Cs4Pb4BrCl11 in No. 6 was studied in PBEsol, where its harmonic mean of the directional hole effective masses equals 2.193 m0 and its E_mix (ref. CsPbBr3 and CsPbCl3, both Pnma) equals 0.494 meV per atom.
Within PBE, a (100)-oriented surface of CaPd2Ge2 in No. 139 (4.4 Å thick film) is found to have an electron work function of 4.01 eV.
Cu_Mg in ordered Mg0.25Zn0.75O in No. 156 (on 1 of 4 sublattice sites) was studied in PBEsol, where its total magnetic moment per cell equals 0.999 μB and its largest single-site spin moment (m_max) equals 0.580 μB.
Within PBE, the (001) surface of Ir2Co3 in Immm (6.5 Å film) is found to have a specific surface energy of 2.69 J m⁻².
A 2D form of InGaSSe in No. 160 (1-layer slab) was studied in PET-OMat-S+D3(BJ) (machine-learned potential), where its E_form equals -0.51 eV per atom.
NaLi5ZnGa2 in Cm was studied in PBEsol, where its mass density equals 2.564 g/cm^3, its average nearest-neighbor distance equals 2.658 Å, its lattice parameter a equals 7.943 Å, its b-axis length equals 4.629 Å, its c equals 9.675 Å and its β (conventional cell) equals 107.1 degrees.
Within PET-OMAD-S (machine-learned potential), ordered Ta0.5Nb0.5C in No. 187 is found to have a frequency of the lowest Γ-point optical mode (negative values denote imaginary frequencies) of 146.5 cm⁻¹.
Within PET-OMAD-S (machine-learned potential), Y2ScInAl8N12 in No. 8 is found to have an E_form of -1.40 eV per atom.
Within PBE, W2MoGe6 in C222 is found to have a mass density of 10.73 g/cm^3, an average nearest-neighbor distance of 2.666 Å, a lattice parameter a of 4.849 Å, a b-axis length of 8.420 Å, a c of 6.816 Å and an average bond length from Ge to its 10 closest atoms of 2.750 Å.
A (10-10)-oriented surface of wurtzite zinc sulfide in No. 186 (10.0 Å thick film) was studied in LDA (remark: doubtful: it includes the strain energy of another functional's geometry), where its specific surface energy equals 0.65 J m⁻².
As measured, BN (F-43m) has a band gap of 6.4 eV (zincblende, 300 K). zinc-blende boron nitride was studied in HSE06, where its computed energy band gap equals 5.80 eV.
Within PET-OMat-S (machine-learned potential), Ti2Pt6Si7Ge in P1 (far pair) is found to have an energy change ΔE on forming the pair from isolated defects of -0.034 eV.
InGaSbBi in No. 160 was studied in PBEsol, where its frequency of the lowest Γ-point optical mode (negative values denote imaginary frequencies) equals 29.95 cm⁻¹.
ordered Ba0.5Sr0.5Pb3 in No. 225 was studied in PBE+D3(BJ), where its volume per atom equals 32.5 Å³ per atom.
CdHgZnTe3 in P3m1 was studied in PBEsol (remark: without LO-TO splitting), where its top zone-centre optical mode equals 181 cm⁻¹.
Within PBE+D3(BJ), Va_Se^{0} (site 1 of 3) in Mo4S4Se3Te in No. 156 (periodic cell with 36 atoms) (remark: doubtful) is found to have a total magnetic moment per cell of 0.001 μB.
Within PBEsol, Ta2NbGe3Si3 in C2 is found to have an E_form of -0.47 eV per atom.
As measured, MnPtSb (F-43m) has an ordered moment of 4.02 μB (half-Heusler, for Mn, spin moment only, XMCD sum rules). half-Heusler MnPtSb was studied in PBE, where its density of electronic states g(E) within roughly 0.4 eV on either side of the Fermi level equals 0.280 states/eV per atom, its spin polarization around the Fermi energy equals 72.03 % and its largest single-site spin moment (m_max) equals 3.807 μB.
Ge substituting for P (next to 1 Al, 2 B and 1 P) in AlBP2 in C2/m (1 in 24) was studied in r²SCAN+rVV10, where its density of electronic states g(E) within roughly 0.4 eV on either side of the Fermi level equals 0.073 states/eV per atom.
Within LDA, 2H-SnS2 in P-3m1 is found to have an electron effective mass of 0.36 m0.
Within SevenNet-0 (machine-learned potential), ordered PbTe0.75Se0.25 in No. 47 is found to have an E_form of -0.47 eV per atom.
P_C in cubic diamond (carbon) (on 1 of 32 sublattice sites) was studied in LDA (remark: doubtful), where its total magnetic moment per cell equals 0.000 μB and its largest single-site spin moment (m_max) equals 0.000 μB.
Within PBEsol, a neutral Li interstitial in SnSi6Ge7 in Cm (42-atom cell, from the pure elements) (remark: doubtful: it includes the strain energy of another functional's geometry) is found to have a ΔE_f of -0.01 eV.
Within r²SCAN+D3(BJ), a sheet of ZnPS3 in C2/m (2 layers) is found to have a harmonic mean of the directional hole effective masses of 0.489 m0.
A (11-20)-oriented surface of InAlO3 in No. 161 (7.7 Å thick film) was studied in vdW-DF, where its conduction band minimum below the vacuum level equals 4.79 eV.
Within PBEsol, the (11-20) surface of CdHgTe2 in P3m1 (9.2 Å film) is found to have a computed minimum vertical band gap of 1.161 eV.
Within PBEsol, Va_Cd^{0} in wurtzite cadmium selenide in No. 186 (in the selenium-rich limit, using a cell of 36 atoms) is found to have a ΔE_f of 2.20 eV.
Within HSE06@PBE, the (001) surface of orthorhombic BaI2 in Pnma (5.4 Å film) is found to have a computed minimum vertical band gap of 5.308 eV.
Within PBEsol, a vanadium atom occupying a Sn lattice site (next to 6 Se) in a sheet of ordered SnSe1.5S0.5 (on 1 of 12 sublattice sites) (remark: doubtful) is found to have a total magnetic moment per cell of 1 μB.
Ti2NbVO8 in No. 1 was studied in PBEsol, where its E_form equals -2.82 eV per atom.
WMoO4 in Cmmm was studied in revPBE (remark: doubtful: it includes the strain energy of another functional's geometry), where its E_form equals -1.70 eV per atom.
In the lab, RuO2 (P42/mnm) shows a work function of 5.1 eV. Within PBE, the (100) surface of RuO2 in P42/mnm (11.2 Å film) is found to have an electron work function of 5.75 eV.